DFT results

At the transition-state theory on optB88-vdW//r²SCAN+rVV10 level, the reaction O-H* + HfCl4 → O-HfCl3* + HCl on β-Si3N4(0001) slab carrying 6.0 OH and 6.0 NH surface groups per nm² (1.50 nm² cell, gas at 10 Pa) (remark: r2SCAN+rVV10 missed its lab check on sticking probabilities; a lower path may exist; includes a surface proton's move; the slab has a lower form) shows an Arrhenius activation energy at 250 °C, relative to the adsorbed state of 1.53 eV and a log10 of the first-order rate constant for reaction of the adsorbed species, in s⁻¹, at 250 °C of -2.4.